DFT results

AM05 run on Ag4LiZn3 in Im-3m (remark: doubtful) finished: mixing energy relative to AgZn and AgLi in the Pm-3m structure = -26.80 meV per atom
DFT (PBEsol) run on Ag4Li3Zn in Im-3m (remark: doubtful) finished: mixing energy relative to AgZn and AgLi in the Pm-3m structure = -30.24 meV per atom